| Crystal | Functional | Shortest C–Cu bond length between adsorbate and surface [Å] | Longest C-C bond length in the adsorbate [Å] | Maximum C-H bond length within the adsorbate [Å] | d(C–O) in the adsorbate [Å] | d(O–H) in the adsorbate [Å] |
|---|---|---|---|---|---|---|
| Cu(111) with adsorbed CH<sub>3</sub>C(C)OH | rev-vdW-DF2 | 1.94 | 1.49 | 1.10 | 1.35 | 0.98 |